DFT results

## trigonal ordered Ga₀.₅Al₀.₅N (space group No. 156)
GW (G0W0 from PBEsol) results
computed band gap: 4.08 eV

## rhombohedral GaAl₆As₅Sb₂ (space group No. 160), +1.6% biaxial strain in the (0001) plane
DFT-PBEsol results
remark: doubtful: the gap is so narrow that the bands may be crossed or inverted
computed band gap: 0.07 eV